DFT results

a CaReO4(11-1) slab (No. 14) was studied in r²SCAN, where its surface energy per unit area equals 0.51 J/m².
Sc6Ge7Br14Cl18 (P1) was studied in HSE06, where its theoretical smallest direct band-gap energy E_g,dir equals 3.33 eV and its theoretical E_gap with SO coupling equals 3.28 eV.
Within band alignment in G0W0 (on r2SCAN's bands), the (0001) surface of Nb2MoO6(SO4)2 (R-3) is found to have a G0W0 ionization potential of 10.98 eV and a depth of the G0W0 quasiparticle conduction band edge below the vacuum level of 7.72 eV.
Pd6BiAs2 (No. 189) was studied in r²SCAN, where its net magnetization equals 0.00 μB/atom.
Within r²SCAN, a Ta2TcB2(001) slab (No. 59) (remark: on (001), next to Tc) is found to have a DFT-r2SCAN reaction barrier for N2 dissociation from the adsorbed molecular precursor of 1.18 eV, a TS energy for N2 bond scission calculated with the r2SCAN meta-GGA of -0.68 eV and a N2 dissociated-state energy with the fragments next to each other (r2SCAN meta-GGA) of -1.73 eV.
a Ba3AgCu2S3F3(012) slab (No. 59) was studied in r²SCAN, where its surface energy per unit area equals 0.43 J/m².
InTi2(PO4)3 (No. 167) (start: r²SCAN) was studied in G0W0@r2SCAN, where its lowest direct r2SCAN+G0W0 bandgap equals 4.20 eV and its difference between the direct and fundamental band gaps (G0W0 from r2SCAN) equals 0.02 eV.
Within r2SCAN+D4, the (001) surface of Y6(NH2)2As5 (C2/m) is found to have an E_vac − E_F of 1.46 eV.
CsB4C2N3 (C2/c) was studied in r²SCAN, where its atomic volume equals 15.4 Å3/atom.
Within r2SCAN+U, V4SiO6 (No. 62) is found to have a largest atom-resolved magnetic moment of 2.05 μ_B, a μ_0M_s of 0.00 T and an energy change from FM to the most stable non-FM ordering of -476 meV per magnetic atom.
TiSn6O8 (No. 82) was studied in r²SCAN, where its electronic dielectric permittivity ε_el (r2SCAN meta-GGA) equals 5.40.
Within r2SCAN+rVV10, MgSc6In7Te14 (No. 148) is found to have an atomic volume of 29.8 Å3/atom.
Within r²SCAN, Ba5O4 (No. 87) is found to have a ρ of 5.69 g/cc, an energy relative to competing phases of 73 meV atom⁻¹, an energy of cohesion of 4.78 eV/atom and a total DOS at the Fermi energy of 0.32 per eV per atom.
Sc3Hf2N (No. 194) was studied in r²SCAN, where its E_f equals -0.63 eV/atom.
Within optB86b-vdW, TaW17MoS35 (No. 8) (remark: the magnetic order is undecided) is found to have a net magnetization of 0.02 μB/atom.
Within r2SCAN+rVV10, MgNiIn4Al4F30 (No. 2) (spin-paired calculation) is found to have a theoretical E_g of 2.09 eV.